{"compound": "trigonal ScGaAlN3", "space_group": "P3m1, trigonal", "system": "biaxially strained by +0.75% in the (0001) plane", "method": "DFT-PBEsol", "strain energy [meV/atom]": 1.697, "average in-plane stress (σxx + σyy)/2 (tensile > 0) [GPa]": 4.126}
{"compound": "monoclinic Mg2ZnCdTe4", "space_group": "Pm, monoclinic", "system": "biaxially strained by +1.2% in the (001) plane", "method": "SevenNet-l3i5 (machine-learned potential)", "strain energy [meV/atom]": 1.598, "average in-plane stress (σxx + σyy)/2 (tensile > 0) [GPa]": 0.628}
{"compound": "tetragonal InGa2P3", "space_group": "I-4m2, tetragonal", "system": "biaxially strained by -2.4% in the (001) plane", "method": "PET-OMat-S (machine-learned potential)", "strain energy [meV/atom]": 9.386, "average in-plane stress (σxx + σyy)/2 (tensile > 0) [GPa]": -2.851}
{"compound": "orthorhombic K2PtS2", "space_group": "Immm, orthorhombic", "system": "biaxially strained by +2% in the (010) plane", "method": "DFT-r2SCAN", "strain energy [meV/atom]": 5.882, "average in-plane stress (σxx + σyy)/2 (tensile > 0) [GPa]": 1.914}
{"compound": "monoclinic CdZn3Hg2S5Se", "space_group": "Cm, monoclinic", "system": "+3.6% (001) biaxial strain, out-of-plane dimension fixed", "method": "Stillinger-Weber (force field)", "strain energy [meV/atom]": 29.80, "average in-plane stress (σxx + σyy)/2 (tensile > 0) [GPa]": 5.435}
{"compound": "Si2CN4", "space_group": "Aea2", "system": "+1% biaxial strain in the (001) plane, other dimensions held", "method": "GFN1-xTB (tight binding)", "strain energy [meV/atom]": 3.418, "average in-plane stress (σxx + σyy)/2 (tensile > 0) [GPa]": 3.761}
{"compound": "laitakarite (Bi4Se3)", "space_group": "R-3m, rhombohedral", "system": "+3% (0001) biaxial strain, out-of-plane dimension fixed", "method": "SevenNet-0+D3(BJ) (machine-learned potential)", "strain energy [meV/atom]": 14.87, "average in-plane stress (σxx + σyy)/2 (tensile > 0) [GPa]": 2.452}
{"compound": "Bi2O2Se", "space_group": "I4/mmm", "system": "-1.5% biaxial strain in the (110) plane", "method": "DFT-PBEsol", "strain energy [meV/atom]": 5.011, "average in-plane stress (σxx + σyy)/2 (tensile > 0) [GPa]": -2.820}